1. low-density non-crystalline InGaZnO4 (mass density 4.75 g/cm³), O atom (bonded to 2 In and 1 Ga; 3.87 Å from the defect) at an O vacancy holding two H (charge +2; as one H on metal and a hydroxyl; the missing O was bonded to 1 Ga and 2 Zn; nearest metals Ga at 1.8 Å, Zn at 2.5 Å, Zn at 2.8 Å, In at 3.1 Å and Ga at 3.7 Å): r²SCAN (remark: not checked against measurements; a learned potential made the glass; without the cell's charged background, about 0.2 eV higher per unit of positive charge; with the core hole its sign may differ) initial-state O 1s binding-energy shift (relative to its element's mean in the defect-free film) 0.37 eV, initial-state O 1s binding-energy shift (relative to the same atom without the defect) 0.11 eV